* removal of one hydrogen atom from an isolated SiHCl3 molecule to leave SiCl3: ωB97M-V//ωB97X-D3(BJ) (remark: not checked against measurements) bond dissociation energy at 0 K 3.93 eV
* gas-phase dissociation FeCp2 → FeCp + Cp: ωB97M-V//ωB97X-D3(BJ) (remark: not checked against measurements; a ground state's spin is unsure) bond dissociation energy at 0 K 4.26 eV